Ti2TeSe6 (C2/m), sheet, 2 monolayers | HSE06+D3(BJ) | calculated smallest direct gap: 0.695 eV
Ru5TaTi4 (110) surface (P4/mmm), film thickness 6.5 Å | HSE06 | calculated band gap: 0.00 eV
Rh2TaMg (I4/mmm), neutral vacant Ta site, calculated in a cell of 32 atoms | r2SCAN | mean outward shift of the defect site's first shell of neighbours: -0.001 Å | largest shift of a host atom: 0.184 Å
Ni2ZrLaGe2 (P-3m1), neutral vacant Ge site, 24-atom cell, chemical potentials of the pure elements | HSE06 (remark: doubtful: it includes the strain energy of another functional's geometry) | defect formation energy: 3.34 eV
AgBaTeF (P4/nmm), Zn dopant on an Ag site, 1/8 substitution | r²SCAN+rVV10 | substitution energy: 1.27 eV
Cd3Mg3Se5Te (P3m1), P dopant on a Se site (site 5 of 5), 1/20 substitution | PBEsol (remark: doubtful: the moment doesn't fit the electron count, so bands are partly filled on this k-mesh) | net spin moment of the cell: 0.555 μB | largest spin moment on one atom: 0.180 μB
Sn3Si4 (C2/m), neutral vacant Si site (site 2 of 4), 42-atom host supercell, Sn-rich regime | MS-PBEl (remark: doubtful: it includes the strain energy of another functional's geometry) | defect formation energy: 2.12 eV
HgCdMg2Te2Se2 (P1) | HLE17 | mean electron mass: 0.19 electron masses
tetragonal zircon VBiO4 (I4_1/amd), Li dopant on a vanadium site, x_Li = 12.5% | GAM | calculated widest gap near the Fermi level: 0.963 eV | calculated gap between filled and empty levels: 0.137 eV
Ni2RhSc4 (R-3m) | LDA | density of states within about 0.4 eV of the Fermi level: 0.752 states/eV per atom
ZrS (P4/nmm), Li dopant on a Zr site, x_Li = 12.5% | HSE06 | density of states within about 0.4 eV of the Fermi level: 0.366 states/eV per atom
HgCd4S4Se (Cm) | r²SCAN+rVV10 | volume: 25.8 Å³ per atom